When ScAg on top of CdSe(10-10) is calculated with r2SCAN meta-GGA, the interface energy is -1.17 J/m². We ran r2SCAN meta-GGA on BePd on GaN(000-1) and found that its interface energy is 0.93 J/m². We ran r2SCAN meta-GGA on Pt₃Te₄ on top of GaN(000-1) and found that its interface energy is 1.21 J/m². We ran r2SCAN meta-GGA on Zr3Ir on Ge(001) and found that its interface energy is -0.38 J/m².